Calculated properties

formula	theory	reactant B-As distance to the leaving group [Å]	total Wiberg-Mayer bond order to the leaving ligand	relaxed bond force constant k_relaxed for the bond that dissociates [N/m]	q_Bader(leaving ligand) in the reactant [e]	non-ZPE-corrected dissociation energy to fragments in their unrelaxed geometries [kJ mol⁻¹]
the gas-phase reaction BCl3(AsH3) → BCl3 + AsH3	PBE0-D3(BJ)	2.153	0.74	70	0.28	104